1. V3Li5Te7O30 (P1): r²SCAN theoretical band-gap energy 0.53 eV
2. ZnTlPS4 (I222): r²SCAN+rVV10 magnetic moment per atom 0.00 μB/atom
3. Ni3Hf (R-3m): r²SCAN magnetic moment per atom 0.00 μB/atom
4. pyrochroite manganese hydroxide: r²SCAN+rVV10 exfoliation energy (E_exf) 37.7 meV Å⁻²
5. RbSbS2 (C2/c): GGA-PBE formation energy from the elements -0.75 eV per atom
6. GdClF (R3m): r²SCAN+rVV10 formation energy from the elements -2.99 eV per atom
7. VCr2O6 (P42/mnm): r²SCAN+U calculated density 4.81 g cm⁻³, ΔE vs. competing phases 39 meV/atom, Fermi-level density of states 0.16 per eV per atom
8. Ca4LaO(BO3)3 (lanthanum calcium oxyborate) (Cm): r²SCAN formation energy from the elements -3.21 eV per atom